Within HSE06, oxygen vacancy in amorphous In–Zn–O (In:Zn = 1:2) (remark: a learned potential made the glass; not checked against measurements; the RPA puts such levels lower in energy; some of its traps are shallow in r2SCAN, and may ionise in a larger cell) is found to have a standard deviation over samples of the +2/0 transition level, between each charge's most stable site of 0.11 eV.
H_i in a-In-Sn-Zn-O (In:Sn:Zn = 4:1:1) was studied in HSE06 (relaxed in HSE06) (remark: a learned potential made the glass; not checked against measurements; the RPA puts such levels lower in energy; some of its traps are shallow in r2SCAN, and may ionise in a larger cell), where its standard deviation over samples of the +1/-1 transition level, between each charge's most stable site equals 0.09 eV.